[py-sc-fermi, on r2SCAN's energies with HSE06's band edges] Zn2Te3O8 (space group C2/c): distance of the Fermi level below the conduction band edge (E_c − E_F) at 300 K = 2.07 eV, log10 of the dissolved donor concentration in cm⁻³ = 18.5